HSE gives La on Hf's site next to a vacancy of O in HfO2 (Pca21) (charge 0, spin 1/2, on the O site with 3 Hf at a mean 2.10 Å, about C1 symmetry, nucleus: Hf with 6 O at 2.04 to 2.20 Å, with the most spin) (remark: hardly checked against measurements for such a metal; the electron may be partly the host's own; the orbital term is left out, and may be large; the isotropic part lacks core polarization) an isotropic ¹⁷⁷Hf hyperfine coupling a of 164 MHz and an axial ¹⁷⁷Hf hyperfine coupling b (A∥ = a + 2b) of 12.0 MHz. HSEsol predicts that Zn on Al's site next to Zr on Al's site in α-Al2O3 (R-3c) (in its lowest form at each charge) (remark: its two charges lie on unlike sites or axes; not checked against measurements) has a transition level above valence band (0/-1) of 6.70 eV, a pressure coefficient of the transition level's height above the valence band (0/-1) of 11 meV/GPa and a pressure coefficient of the transition level's depth below the conduction band (0/-1) of 38 meV/GPa. optB88-vdW//rev-vdW-DF2 gives NO adsorbed on Ru(0001) precovered with 2.5 acac per nm² (1.59 nm² cell, acac: acetylacetonate) (remark: the same calculation in rev-vdW-DF2 missed its lab check on clean surfaces; the clean surface's cell may differ in width) a change in adsorption energy from the clean surface (positive if weaker) of 0.00 eV. HSE gives Pt on the Ga site in monoclinic GaAl7N8 (gallium aluminum nitride) (Cm, no. 8) (atomically ordered alloy) a zero phonon line (hole capture at charge -1) of 2.80 eV, a relaxation energy (hole capture at charge -1) of 0.61 eV, a mean phonon energy (hole capture at charge -1) of 71 meV, a lower bound on the Huang Rhys factor (hole capture at charge -1) of 8.7, a classical barrier to nonradiative capture (hole capture at charge -1) of 1.95 eV and an emission peak if radiative (hole capture at charge -1) of 2.19 eV. PBEsol on HSE06 geometries predicts that a Mg–Mg defect pair (Mg_Si–Mg_Si) in 4H-silicon carbide (4H polytype, Si(h) and Si(k) sites, q = +1, S = 5/2, symmetry ~Cs) (remark: such values missed their lab check; not a gapped ground state in this method; not corrected for spin contamination; values under 150 MHz may be the supercell's; D's sign means little) has a zero-field splitting D (spin-spin part only) of -202 MHz and a size of the zero-field splitting E (spin-spin part only) of 62 MHz. RPBE predicts that a 5-atom Mn cluster on Al(111) (unreacted with the surface) (remark: the same calculation in r2SCAN+rVV10 missed its lab check; rests on an intact structure that is metastable against reacting with the surface) has an energy of the heaped or upright form less the flat-lying form of 0.32 eV. transition-state theory with Eckart tunneling on ωB97M-V//ωB97X-D3(BJ) gives the gas-phase reaction Si(CH3)2(N(CH3)2)2 + Si(NH2)(OSiH3)3 → Si(CH3)2(NH2)(N(CH3)2) + Si(OSiH3)3(N(CH3)2) (second reactant: a molecular model of an amino group on oxide; surface modeled: silicon oxynitride) (remark: not checked against measurements; part of the path wasn't followed, so the barrier may be higher) a log10 of the rate constant in cm³ molecule⁻¹ s⁻¹ (100 °C, high-pressure limit) of -33.7, a log10 of the rate constant in cm³ molecule⁻¹ s⁻¹ (200 °C, high-pressure limit) of -30.8, a log10 of the rate constant in cm³ molecule⁻¹ s⁻¹ (300 °C, high-pressure limit) of -28.8 and a log10 of the rate constant in cm³ molecule⁻¹ s⁻¹ (400 °C, high-pressure limit) of -27.4. r²SCAN predicts that cleavage through a sheet of P on Rh sites in the (111) plane of Rh (Fm-3m) (4.0 P per nm² or 1 per 4 primitive cells of the plane, neutral cell, cut between atomic planes 2.19 Å apart) (remark: this method missed its lab check) has a change in the relaxed work of separation per P atom (its segregation energy from the crystal to the new surface, negative if it embrittles) of -1.35 eV and a relative change in the relaxed work of separation (from the pure crystal's) of -19.0 %. TASK predicts that oxygen vacancy (V_O) in the vicinity of the HfO2/Ge(001) interface (0.4 Å into the amorphous HfO2 from interface 1, the upper (001) face of germanium against HfO2) (remark: one site in one model; one charge is only metastable; a nearby site is lower; a lower state of another sort isn't counted; includes a wider rearrangement of the stack; a lower structure may be missing; a broken-symmetry spin state; the same calculation in HSE06 missed its lab check) has a transition level above valence band of Ge (+2/0) of -0.40 eV. HSE predicts that a Ga–Cu defect pair (Ga_Si–Cu_i) in alpha-quartz silica (charge -1, spin 1/2, about C1 symmetry, nucleus: Cu with 2 O at 1.96 to 2.29 Å and 1 Si at 2.34 Å, part of the defect and with the most spin) (remark: this charge is never the stable one) has a net spin on the atom (in its Voronoi cell) of 0.351 electrons, a net s spin on the atom (in its PAW sphere) of 0.118 electrons and a net p spin on the atom (in its PAW sphere) of 0.027 electrons. rev-vdW-DF2 predicts that the band of the C-C stretch of CH bonded to two C and Mo (mixed with the bend of CH bonded to two C and Mo; the highest in wavenumber of 3 such; one mode per cell) at the reacting site after the step C5H5* → C5H4* + H* (earlier: Cp is adsorbed alone) on clean Mo(110) (1.1 nm² per periodic cell) (remark: the product may have lower forms) has a mean length of the stretching bonds of 1.442 Å. r²SCAN predicts that an H atom (neighbours Ga at 1.62 Å (which has 4 O), Zn at 1.66 Å (3 O); nearest O at 2.45 and 2.62 Å) at an O vacancy holding one H (charge -1; as H on metal; the missing O was bonded to 1 In, 1 Ga and 2 Zn; nearest metals Ga at 1.8 Å, Zn at 1.8 Å, In at 2.4 Å, Zn at 2.4 Å and Ga at 2.6 Å) in amorphous oxide with a metal composition of In:Ga:Zn = 3:2:1 (remark: such values missed their lab check, which had only other elements; a learned potential made the glass; it may ionize in a larger cell; metals trap two of the electrons, and in HSE06 such forms are almost never as stable as charge +1) has a quadrupole coupling C_Q of ²H of 0.091 MHz and a field-gradient asymmetry η of 0.24. r²SCAN gives La on C's site in Si2CN4 (Aea2) a local moment on the La atom (charge +2, in its PAW sphere) of -0.01 μB and a local moment on the La atom (charge -2, in its PAW sphere) of 0.01 μB. r2SCAN on HSE06 geometries gives Ti on B's site in BN (F-43m) (charge 0, spin 1/2, about D2d symmetry, nucleus: N with 4 B at 1.54 to 1.57 Å, 3.99 Å from the atom with the most spin, mean of 8 alike) a quadrupole coupling eQVzz/h of ¹⁴N of -0.43 MHz and a net spin on the atom (in its Voronoi cell) of 0.002 electrons. r2SCAN molecular dynamics gives a recoiling N atom in Si2N2O (sinoite structure, axes c < b < a, bonded to 3 Si, 200-atom cell at 0 K, kicked about 3° off [-100], 76° from pointing at a bonded neighbour, on a line that passes 0.2 Å from the N atom 3.9 Å ahead, one trajectory after a recoil of 18.8 eV) a distance of the struck atom from its site (at 2.8 fs) of 0.44 Å, a distance of the struck atom from its site (at 3.5 fs) of 0.55 Å, a distance of the struck atom from its site (at 5.65 fs) of 0.87 Å, a distance of the struck atom from its site (at 7.92 fs) of 1.17 Å, a distance of the struck atom from its site (at 12.22 fs) of 1.64 Å and a distance of the struck atom from its site (at 17.85 fs) of 2.08 Å. PBEsol on HSE06 geometries gives Ga on Zr's site next to Sc on Zr's site in monoclinic ZrO2 (P21/c) (charge -1, spin 1/2, about C1 symmetry, nucleus: Zr with 7 O at 2.05 to 2.27 Å, 3.68 Å from the atom with the most spin) (remark: this charge is never the stable one) a quadrupole coupling eQVzz/h of ⁹¹Zr of -24.2 MHz and a net spin on the atom (in its Voronoi cell) of -0.002 electrons.